{"compound": "TiTaAl2", "space_group": "Amm2", "system": "neutral vacant Ta site (site 3 of 3), 24-atom host supercell", "method": "DFT (LDA)", "near-Fermi-level density of states (DOS, window half-width ≈ 0.4 eV) [states/eV per atom]": 0.729}
{"compound": "WTeSe", "space_group": "Pm", "system": "sheet, 1 layer", "method": "PBE+D3(BJ)", "remark": "doubtful", "IP [eV]": 4.69}
{"compound": "rutile germanium(IV) oxide", "system": "N-for-O substitution, -2% (001) epitaxial strain, dopant fraction 1/16", "method": "DFT-PBE", "total magnetization of the cell [μ_B]": 1, "largest atomic spin magnetic moment [μ_B]": 0.560}
{"compound": "Li2GeO3", "space_group": "Cmc21", "system": "(100) surface, 9.6 Å film", "method": "HSE06@PBE", "electron affinity χ [eV]": 1.96}